Calculated properties

formula	space group	system	theory	remark	result
MgIn8	I4/mmm	(001) surface, 9.8-Å-thick slab	HSE06	-	vacuum work function 3.89 eV
CaZr4Zn5	P4/mmm	(110) surface, 7.1 Å film	r²SCAN+SOC	doubtful: it includes the strain energy of another functional's geometry	surface energy 1.49 J/m²